{"formula": "Mg2Al3InSe8", "sg": "R-3m, rhombohedral", "xc": "HSE06", "enthalpy of mixing ΔH_mix from the Fd-3m end members MgAl2Se4 and MgIn2Se4 [meV atom⁻¹]": 10.04}